First-principles data

Within rev-vdW-DF2, an adlayer of SiH3 on Si-terminated hexagonal MoSi2(10-11) (1.07 nm² cell) is found to have a work function (0.9 per nm²) of 4.86 eV, a mean Bader charge per adsorbate (0.9 per nm²) of -0.15 e, a work function (2.8 per nm²) of 4.50 eV, a mean Bader charge per adsorbate (2.8 per nm²) of -0.17 e, a work function (3.7 per nm²) of 4.55 eV and a mean Bader charge per adsorbate (3.7 per nm²) of -0.04 e.
a (101̄0)-cut slab of B4 (wurtzite, P63mc) AlN with 6 cationic layers and vacuum on both sides (2×1 surface unit cell, area 31 Å², NH₃ adsorbed on both sides, 2 on each) was studied in PBEsol on r2SCAN+rVV10 geometries (remark: not checked against measurements), where its surface energy (mean of both faces, relative to the crystal and free NH3 at 0 K) equals 0.0 J/m², its energy relative to the bulk wurtzite (P63mc) phase and free NH3 at 0 K equals 1.2 meV per cation and its energy change from the bare film (per NH3 taken up, negative if favorable) equals -2.258 eV.
Within TASK, near-interface O vacancy in SiO₂/GaN(11̄00) (2-coordinated site (all Si) in amorphous SiO₂, 2.2 Å away from interface 2) (remark: one site in one model; shallow levels aren't counted) is found to have a stable charge with the Fermi level at the VBM of GaN of 2 e and a stable charge with the Fermi level at the CBM of GaN of 0.00 e.
Within HSE06 ΔSCF on r2SCAN+rVV10 geometries, a C atom (bonded to H and 3 C) of gaseous 1-isopropylcyclopentadiene (iPrCpH) (single molecule in vacuum) is found to have a core-level C 1s binding energy (from the vacuum level, calibrated to one measured line) of 290.72 eV and a core-level C 1s binding-energy shift (relative to C bonded to 4 H in gaseous CH4) of -0.12 eV.
the reaction Rh(CO)2* → Rh(CO)* + CO* on Si-terminated MnP-type RhSi(011) (axes b < a < c) was studied in r2SCAN+rVV10//rev-vdW-DF2 (remark: the same calculation in rev-vdW-DF2 missed its lab check), where its activation barrier from the adsorbed reactant equals 1.05 eV.
Sr [Im-3m] (r2SCAN structure) was studied in LAK + Boltzmann transport with a constant mean free path (remark: not checked against measurements), where its transverse orbital magnetoresistance Δρ/ρ (averaged over three axes, with field times mean free path at 100 T nm) equals 4.0 %, its transverse orbital magnetoresistance Δρ/ρ (averaged over three axes, with field times mean free path at 1000 T nm) equals 87 %, its longitudinal orbital magnetoresistance Δρ/ρ (averaged over three axes, with field times mean free path at 100 T nm) equals 3.4 % and its longitudinal orbital magnetoresistance Δρ/ρ (averaged over three axes, with field times mean free path at 1000 T nm) equals 77 %.
Within PBE0-D3(BJ)//ωB97X-D3(BJ), the gas-phase dissociative electron attachment e⁻ + IrCp(CO)(NH3) → Ir(CO)(NH3)⁻ + Cp (remark: not checked against measurements) is found to have a thermochemical threshold energy at 0 K of 2.42 eV.
An O interstitial in CaAl₄ [I4/mmm, No. 139] was studied in LAK + defect scattering theory (remark: not checked against measurements), where its residual resistivity in the dilute limit (averaged over directions) equals 34.2 μΩ cm per at.%.
Within hybrid DFT (HSE06), Al replacing In paired with N replacing O in c-indium oxide (lowest-energy structure taken separately for each charge) (remark: the supercell may bias an open shell's anisotropy; its two charges lie on unlike sites or axes; not checked against measurements) is found to have a transition level above the valence band top at a hydrostatic volume change of -1.5% (+1/0) of 1.965 eV, a transition level above the valence band top at -2% biaxial strain in the (001) plane in the most favourable orientation (+1/0) of 2.022 eV, a transition level above the valence band top at -1% strain under uniaxial stress along [110] in the most favourable orientation (+1/0) of 2.015 eV and a transition level above the valence band top at +1% strain under uniaxial stress along [110] in the most favourable orientation (+1/0) of 2.004 eV.
An In atom (neighbours O at 2.12, 2.14, 2.19, 2.20, 2.23 and 2.25 Å; nearest metal Zn at 3.17 Å) in amorphous In-Ga-Zn oxide (In:Ga:Zn = 4:2:3) (defect-free, quenched sample 1) was studied in DFT (r2SCAN) (remark: not checked against measurements; a learned potential made the glass), where its initial-state In 1s binding-energy shift (relative to its element's mean in the defect-free film) equals -0.47 eV.
B2 ScAl [Pm-3m] (r2SCAN structure) was studied in DFT (r2SCAN), where its product ρλ of resistivity and mean free path (constant mean free path) equals 19.7 ×10⁻¹⁶ Ω m².
gaseous Ta(NtBu)(NH2)2 (name: diamido(tert-butylimido)tantalum) was studied in ωB97M-V//ωB97X-D3(BJ), where its Ta 5d share of the orbital emptied by vertical ionization equals 66 %, its Ta 6s share of the orbital emptied by vertical ionization equals 32 % and its root-mean-square radius of the orbital emptied by vertical ionization equals 1.6 Å.
C replacing O in m-hafnium oxide (charge -1, spin 1/2, on the O site with 4 Hf at a mean 2.20 Å, about C1 symmetry, nucleus: Hf with 6 O at 2.04 to 2.27 Å and 1 C at 2.27 Å, 2.27 Å from the atom with the most spin) was studied in PBEsol on HSE06 geometries (remark: this charge is never the stable one; the isotropic part lacks core polarization), where its isotropic ¹⁷⁷Hf hyperfine coupling a equals 108 MHz and its axial ¹⁷⁷Hf hyperfine coupling b (A∥ = a + 2b) equals 17.1 MHz.
Within LAK + Landauer transport, the Σ3 asymmetric tilt grain boundary in face-centred cubic iridium that joins an (331) plane to an (5 5 11) plane about the [11̄0] tilt axis (remark: the same calculation in r2SCAN missed its lab check) is found to have a specific resistance of 0.265 fΩ m², a mean electron reflection probability (incident from the (331) grain) of 33.8 %, a mean electron reflection probability (incident from the (5 5 11) grain) of 34.6 % and a Landauer conductance per area of 1.290 ×10¹⁵ S/m².
Within B2GP-PLYP-D3(BJ)//ωB97X-D3(BJ), gaseous TaFCl (name: chlorofluorotantalum) (remark: the doublet is spin-contaminated, so the true gap may differ much; a ground state's spin is unsure) is found to have an electronic energy of the doublet relative to the quartet of 0.15 eV.
Within hybrid DFT (HSE06), hydrogen interstitial (H_i) in amorphous Ga-Zn oxide with Ga:Zn = 1:5 (E_F at CBM, ½H₂ as reference state, 150-atom structure no. 5) (remark: a learned potential made the glass; the activation energy is too high, to judge by measurements) is found to have a lowest formation energy plus long-range migration barrier (charge +1) of 0.54 eV.